Calculated properties

* polar orthorhombic (Pca21) Hf0.5Zr0.5O2 with Y on 12.5% of the cation sites and Ta on 12.5% of the cation sites, no applied stress, one quasirandom Hf12Zr12Y4Ta4O64 supercell, single-domain homogeneous reversal by way of the T phase (P4_2/nmc): r2SCAN+rVV10 average anion displacement during polarization switching, measured against the cations 0.566 Å, effective anion charge averaged over the switching path -1.97 e
* polar orthorhombic (Pca21) ZrO2 with Y on 12.5% of the cation sites and compensating vacancies on 3.12% of the O sites, with the dopants clustered on neighbouring sites, stress-free, Zr28Y4O62 cell, uniform polarization reversal with oxygen crossing the cation planes, through Pbcm: r2SCAN+rVV10 (remark: the polar phase is strongly distorted) average anion displacement during polarization switching, measured against the cations 0.826 Å, effective anion charge averaged over the switching path -1.98 e
* polar orthorhombic (Pca21) Hf0.5Zr0.5O2 with In on 3.12% of the cation sites and Ta on 3.12% of the cation sites, mechanically free, single SQS configuration Hf15Zr15InTaO64, uniform polarization flip, spacer layers turn polar and polar layers turn into spacers: r2SCAN+rVV10 average anion displacement during polarization switching, measured against the cations 0.572 Å, effective anion charge averaged over the switching path -1.96 e
* vacancy-compensated Ca-doped Pca2₁ Hf0.5Zr0.5O2, Ca on 3.12% of cation sites and vacancies on 1.56% of O sites, (001) film, +1% biaxial strain, Zr16Hf15CaO63 SQS cell, homogeneous polarization switching with polar and spacer layers interchanged: r2SCAN+rVV10 average anion displacement during polarization switching, measured against the cations 0.521 Å, effective anion charge averaged over the switching path -1.92 e
* titanium-doped Hf0.5Zr0.5O2 in the polar Pca2_1 phase, Ti on 6.25% of cation sites, (111) film with εxx = εyy = +3% in the film plane, one Hf15Zr15Ti2O64 SQS supercell, homogeneous reversal via space group Pbcm, O atoms traversing the cation planes: r2SCAN+rVV10 average anion displacement during polarization switching, measured against the cations 0.836 Å, effective anion charge averaged over the switching path -2.04 e
* vacancy-compensated B-doped Pca2₁ HfO2, B on 12.5% of cation sites and vacancies on 3.12% of O sites, no applied stress, one quasirandom Hf28B4O62 supercell, single-domain homogeneous reversal by way of the T phase (P4_2/nmc): r2SCAN+rVV10 (remark: the tetragonal structure is no minimum here, so the path may pass by others) average anion displacement during polarization switching, measured against the cations 0.465 Å, effective anion charge averaged over the switching path -1.95 e
* Pca2_1 HfO2:(Al,Y) with 6.25% Al and 6.25% Y on the cation sublattice and 3.12% charge-compensating V_O on the O sublattice, mechanically free, single SQS configuration Hf28Al2Y2O62, uniform polarization flip, spacer layers turn polar and polar layers turn into spacers: r2SCAN+rVV10 (remark: the polar phase is strongly distorted) average anion displacement during polarization switching, measured against the cations 0.365 Å, effective anion charge averaged over the switching path -1.97 e
* Pca2_1 Hf0.5Zr0.5O2:(Y,Sc) with 6.25% Y and 6.25% Sc on the cation sublattice and 3.12% charge-compensating V_O on the O sublattice, stress-free, single Hf14Zr14Y2Sc2O62 special quasirandom structure, collective polarization reversal through the Pbcm intermediate with oxygen crossing the cation planes: r2SCAN+rVV10 (remark: the polar phase is strongly distorted) average anion displacement during polarization switching, measured against the cations 0.842 Å, effective anion charge averaged over the switching path -2.00 e
* In-substituted wurtzite AlN (33.3% cation-site substitution), (0001) layer under equibiaxial strain of -3%, one Al32In16N48 special quasi-random cell, domain-wall-free polarity inversion through the h-BN-like layered structure: r2SCAN+rVV10 average anion displacement during polarization switching, measured against the cations 1.377 Å, effective anion charge averaged over the switching path -2.89 e
* titanium-doped Hf0.5Zr0.5O2 in the polar Pca2_1 phase, Ti on 18.8% of cation sites, stress-free, single Hf13Zr13Ti6O64 special quasirandom structure, collective polarization reversal through the Pbcm intermediate with oxygen crossing the cation planes: r2SCAN+rVV10 average anion displacement during polarization switching, measured against the cations 0.720 Å, effective anion charge averaged over the switching path -2.03 e
* cerium-doped HfO2 in the polar Pca2_1 phase, Ce on 9.38% of cation sites, stress-free, single Hf29Ce3O64 special quasirandom structure, collective polarization reversal through the Pbcm intermediate with oxygen crossing the cation planes: r2SCAN+rVV10 average anion displacement during polarization switching, measured against the cations 0.726 Å, effective anion charge averaged over the switching path -2.05 e
* polar orthorhombic (Pca21) HfO2 with Al on 12.5% of the cation sites and Nb on 12.5% of the cation sites, stress-free, one quasi-random Hf24Al4Nb4O64 cell, uniform polarization reversal with oxygen crossing the cation planes, through Pbcm: r2SCAN+rVV10 average anion displacement during polarization switching, measured against the cations 0.844 Å, effective anion charge averaged over the switching path -2.02 e
* polar orthorhombic (Pca21) Hf0.5Zr0.5O2 with Sc on 6.25% of the cation sites and compensating vacancies on 1.56% of the O sites, (001) film at -1% biaxial strain, one quasi-random Hf15Zr15Sc2O63 cell, uniform polarization reversal with oxygen crossing the cation planes, through Pbcm: r2SCAN+rVV10 average anion displacement during polarization switching, measured against the cations 0.698 Å, effective anion charge averaged over the switching path -1.99 e
* polar orthorhombic (Pca21) Hf0.5Zr0.5O2 with Al on 12.5% of the cation sites and Ta on 12.5% of the cation sites, stress-free, one quasi-random Hf12Zr12Al4Ta4O64 cell, uniform polarization reversal with oxygen crossing the cation planes, through Pbcm: r2SCAN+rVV10 average anion displacement during polarization switching, measured against the cations 0.848 Å, effective anion charge averaged over the switching path -2.02 e
* Mg/Ti co-substituted wurtzite GaN with cation-site fractions of 4.17% Mg and 4.17% Ti, cell relaxed to zero stress, single Ga44Mg2Ti2N48 SQS, all units switched together via the layered hexagonal phase: r2SCAN+rVV10 average anion displacement during polarization switching, measured against the cations 1.268 Å, effective anion charge averaged over the switching path -2.98 e
* vacancy-compensated Ca-doped Pca2₁ ZrO2, Ca on 3.12% of cation sites and vacancies on 1.56% of O sites, (111) film with εxx = εyy = +1% in the film plane, one Zr31CaO63 SQS supercell, homogeneous reversal via space group Pbcm, O atoms traversing the cation planes: r2SCAN+rVV10 average anion displacement during polarization switching, measured against the cations 0.728 Å, effective anion charge averaged over the switching path -2.01 e
* polar orthorhombic (Pca21) ZrO2 with Lu on 12.5% of the cation sites and Nb on 12.5% of the cation sites, no applied stress, one quasirandom Zr24Lu4Nb4O64 supercell, single-domain homogeneous reversal by way of the T phase (P4_2/nmc): r2SCAN+rVV10 average anion displacement during polarization switching, measured against the cations 0.571 Å, effective anion charge averaged over the switching path -1.98 e
* polar orthorhombic (Pca21) Hf0.5Zr0.5O2 with Ca on 6.25% of the cation sites and W on 6.25% of the cation sites, no applied stress, one quasirandom Hf14Zr14Ca2W2O64 supercell, single-domain homogeneous reversal by way of the T phase (P4_2/nmc): r2SCAN+rVV10 average anion displacement during polarization switching, measured against the cations 0.561 Å, effective anion charge averaged over the switching path -1.97 e
* Pca2_1 ZrO2:(Y,Ce) with 6.25% Y and 3.12% Ce on the cation sublattice and 1.56% charge-compensating V_O on the O sublattice, stress-free, single Zr29Y2CeO63 special quasirandom structure, collective polarization reversal through the Pbcm intermediate with oxygen crossing the cation planes: r2SCAN+rVV10 average anion displacement during polarization switching, measured against the cations 0.734 Å, effective anion charge averaged over the switching path -2.03 e
* polar orthorhombic (Pca21) Hf0.5Zr0.5O2 with Ti on 25% of the cation sites, stress-free, one quasi-random Hf12Zr12Ti8O64 cell, uniform polarization reversal with oxygen crossing the cation planes, through Pbcm: r2SCAN+rVV10 average anion displacement during polarization switching, measured against the cations 0.720 Å, effective anion charge averaged over the switching path -2.03 e
* La-substituted wurtzite AlN (16.7% cation-site substitution), (0001) layer under equibiaxial strain of +1%, one Al40La8N48 special quasi-random cell, domain-wall-free polarity inversion through the h-BN-like layered structure: r2SCAN+rVV10 average anion displacement during polarization switching, measured against the cations 1.184 Å, effective anion charge averaged over the switching path -2.99 e
* polar orthorhombic (Pca21) HfO2 with Y on 6.25% of the cation sites and Ta on 6.25% of the cation sites, no applied stress, one quasirandom Hf28Y2Ta2O64 supercell, single-domain homogeneous reversal by way of the T phase (P4_2/nmc): r2SCAN+rVV10 average anion displacement during polarization switching, measured against the cations 0.570 Å, effective anion charge averaged over the switching path -1.95 e
* silicon-doped ZrO2 in the polar Pca2_1 phase, Si on 6.25% of cation sites, (001) film with εxx = εyy = -3% in the film plane, one Zr30Si2O64 SQS supercell, homogeneous reversal via space group Pbcm, O atoms traversing the cation planes: r2SCAN+rVV10 average anion displacement during polarization switching, measured against the cations 0.725 Å, effective anion charge averaged over the switching path -1.97 e
* Pca2_1 Hf0.5Zr0.5O2:(Al,Ce) with 12.5% Al and 6.25% Ce on the cation sublattice and 3.12% charge-compensating V_O on the O sublattice, stress-free, single Hf13Zr13Al4Ce2O62 special quasirandom structure, collective polarization reversal through the Pbcm intermediate with oxygen crossing the cation planes: r2SCAN+rVV10 average anion displacement during polarization switching, measured against the cations 0.883 Å, effective anion charge averaged over the switching path -2.04 e
* vacancy-compensated Sc-doped Pca2₁ ZrO2, Sc on 6.25% of cation sites and vacancies on 1.56% of O sites, (111) thin film, in-plane biaxial strain 0%, one Zr30Sc2O63 quasirandom supercell, homogeneous ferroelectric switching with the path passing through the tetragonal polymorph: r2SCAN+rVV10 average anion displacement during polarization switching, measured against the cations 0.540 Å, effective anion charge averaged over the switching path -1.97 e
* vacancy-compensated Mn-doped Pca2₁ HfO2, Mn on 3.12% of cation sites and vacancies on 1.56% of O sites, mechanically free, single SQS configuration Hf31MnO63, uniform polarization flip, spacer layers turn polar and polar layers turn into spacers: r2SCAN+rVV10 average anion displacement during polarization switching, measured against the cations 0.555 Å, effective anion charge averaged over the switching path -1.95 e
* Pca2_1 ZrO2:(Gd,Si) with 6.25% Gd and 3.12% Si on the cation sublattice and 1.56% charge-compensating V_O on the O sublattice, stress-free, single Zr29Gd2SiO63 special quasirandom structure, collective polarization reversal through the Pbcm intermediate with oxygen crossing the cation planes: r2SCAN+rVV10 average anion displacement during polarization switching, measured against the cations 0.777 Å, effective anion charge averaged over the switching path -2.01 e
* polar Pca2₁ ZrO2 with cation-site Y and anion-site F fractions of 3.12% and 1.56% respectively, stress-free, single Zr31YO63F special quasirandom structure, collective polarization reversal through the Pbcm intermediate with oxygen crossing the cation planes: r2SCAN+rVV10 average anion displacement during polarization switching, measured against the cations 0.702 Å, effective anion charge averaged over the switching path -1.99 e
* In-substituted wurtzite Al0.83Sc0.17N (12.5% cation-site substitution), cell relaxed to zero stress, single Al34Sc8In6N48 SQS, all units switched together via the layered hexagonal phase: r2SCAN+rVV10 average anion displacement during polarization switching, measured against the cations 1.171 Å, effective anion charge averaged over the switching path -2.98 e
* titanium-doped HfO2 in the polar Pca2_1 phase, Ti on 6.25% of cation sites, (001) thin film, in-plane biaxial strain -1%, one Hf30Ti2O64 quasirandom supercell, homogeneous ferroelectric switching with the path passing through the tetragonal polymorph: r2SCAN+rVV10 average anion displacement during polarization switching, measured against the cations 0.588 Å, effective anion charge averaged over the switching path -1.99 e
* vacancy-compensated Al-doped Pca2₁ HfO2, Al on 6.25% of cation sites and vacancies on 1.56% of O sites, (111) film with εxx = εyy = 0% in the film plane, one Hf30Al2O63 SQS supercell, homogeneous reversal via space group Pbcm, O atoms traversing the cation planes: r2SCAN+rVV10 average anion displacement during polarization switching, measured against the cations 0.742 Å, effective anion charge averaged over the switching path -2.03 e
* In-substituted wurtzite Ga0.75Sc0.25N (12.5% cation-site substitution), cell relaxed to zero stress, single Ga30Sc12In6N48 SQS, all units switched together via the layered hexagonal phase: r2SCAN+rVV10 average anion displacement during polarization switching, measured against the cations 1.229 Å, effective anion charge averaged over the switching path -3.00 e